Simulation summary

## amorphous indium gallium zinc oxide with an atomic ratio of In:Ga:Zn = 1:1:4, O atom (bonded to 2 Ga and 1 Zn; 2.97 Å from the defect) at an O vacancy holding one H (charge -1; as H on metal; the missing O was bonded to 2 Ga and 1 Zn; nearest metals Ga at 1.8 Å, Zn at 1.9 Å, Ga at 2.7 Å, Ga at 3.1 Å and Ga at 3.4 Å)
DFT-r2SCAN results
remark: not checked against measurements; a learned potential made the glass; it may ionize in a larger cell; metals trap two of the electrons, and in HSE06 such forms are almost never as stable as charge +1; without the cell's charged background, about 0.2 eV higher per unit of positive charge; with the core hole its sign may differ
initial-state O 1s binding-energy shift (relative to its element's mean in the defect-free film): -0.19 eV
initial-state O 1s binding-energy shift (relative to the same atom without the defect): -0.14 eV

## titanium nitride [Fm-3m, no. 225], randomly distributed Si_Ti substitutional defects, 24% of Ti sites, equivalent to 12.0 per 100 total lattice sites
LDA on PBEsol geometries results
density of states at the Fermi level: 0.37 states/(eV atom)

## O-deficient site (V_O) with added H close to the a-Al2O3/a-InGaZn4O7 interface, 2.2 Å deep in a-InGaZn4O7, measured from interface 1
DFT-HSE06 results
remark: one site in one model; the passivant doesn't stay bonded at the defect
net spin moment (charge state +1): 0.00 μB
length of the H atom's shortest bond, to O (charge state +1): 0.983 Å
intrinsic atomic orbital (IAO) charge of the H atom (charge state +1): 0.35 e

## a-Al2O3 with an OH site density of 7.2 sites/nm², reaction [C6H6N]* + MoOF4 → F* + [C6H6N]MoOF3 at a full inhibitor layer of aniline (bound by aniline + OH* → C6H6N* + H2O; 4.5 per nm²), 1.11 nm² of surface per supercell
HSE06-D3(BJ)//r2SCAN+rVV10 results
remark: not checked against measurements; from a constrained structure, not a true saddle; one patch of a glass that a learned potential made; the slab has a lower form; the top may be a constrained point on the way into the layer
transition-state energy (relative to the separated reactants): 0.47 eV

## Si-substituted Pca2₁ HfO2, 6.25% of cation sites, (001) film, ε_xx = ε_yy = 0%, single SQS cell (Hf30Si2O64)
DFT-PBEsol results
remark: not checked against measurements
mean static permittivity (at fixed strain): 25.1
static permittivity normal to the film (at fixed strain): 27.0
mean optical permittivity: 5.04
static permittivity along the long axis a (at fixed strain): 19.7
static permittivity along b (at fixed strain): 28.6
static permittivity along the polar axis c (at fixed strain): 27.0

## gas-phase dissociative ionization e⁻ + Ru(PMe3) → Ru + PMe3⁺ + 2 e⁻
B2GP-PLYP-D3(BJ)//ωB97X-D3(BJ) results
remark: not checked against measurements; spin-contaminated; an atom's spin-orbit lowering may be too small
thermochemical threshold energy at 0 K: 9.29 eV

## arsenic triselenide [C2/m, no. 12], H incorporated on the Se sublattice (HSe), 4i site, CN = 3 (As), d_avg = 2.64 Å, each μ equal to that of the pure element
rev-vdW-DF2 with HSE06 band edges results
remark: not checked against measurements
formation energy with Fermi level in mid gap: 0.93 eV
most stable charge with Fermi level in mid gap: 1 e

## aqueous conversion of [Fe(C2H3O2)(H2O)5]²⁺ (octahedral, sextet, ligand bound by 1 carboxyl O) to [Fe(C2H3O2)(H2O)4]²⁺ (octahedral, sextet, ligand bound by 2 carboxyl O), balanced by liquid water; ligand, in any protonation state: acetate
ωB97M-V/SMD//B3LYP-D4 with no outer waters results
remark: not checked against measurements
standard Gibbs energy change at 25 °C: 9.3 kJ/mol